(100) tetragonal Sc2CO surface (space group I4_1/amd) / RPBE / adsorption energy of whole NH3 in RPBE: -0.46 eV